Computed values

## rhombohedral potassium lithium thallium phosphide (KLiTlP) (R3m)
PBEsol results
remark: without LO-TO splitting
maximum zone-center phonon frequency (no LO-TO splitting): 427 cm^-1